First-principles data

Formula & Symmetry & Case & Theory & Result \\
\hline
InGaSeTe & R3m & Si substituting for Ga, 6.25% Si & r2SCAN+D3(BJ) & lattice parameter a 4.050 Å; lattice parameter c 25.25 Å; average distance from the dopant site to its 4 nearest neighbors 2.592 Å; volume change per atom -0.237 % \\
RuAl$_2$N$_3$ & #59 & - & DFT (PBEsol) & lattice parameter a 2.872 Å; lattice constant b 4.148 Å; lattice parameter c 8.857 Å; ρ 6.202 g/cm3; average nearest-neighbor distance 2.010 Å; shortest nearest-neighbor distance 1.997 Å \\
Si$_4$C & #119 & substitutional antimony impurity at the silicon site (site 5 of 5), with 6.25% antimony & DFT (r2SCAN) & lattice parameter a 3.555 Å; lattice parameter c 25.68 Å; average distance from the dopant site to its 4 nearest neighbors 2.491 Å; volume change per atom 3.061 % \\
Sr$_2$Zr$_7$O$_{16}$ & #148 & - & DFT (PBEsol) & lattice parameter a 6.389 Å; lattice parameter c 26.72 Å \\